Calculated properties

Ac$_2$HfN$_2$Se$_2$ (#139) | revTPSS | hole effective mass m$_h$* harmonically averaged over directions: 0.335 m₀
Co$_5$Pd$_3$ (#160) | OFR2 | average DOS within approximately ±0.2 eV of the Fermi level: 1.015 states/eV per atom | spin polarisation of the electronic states near the Fermi level: -67.06 % | largest local spin magnetic moment μ$_{spin}$: 2.002 μ_B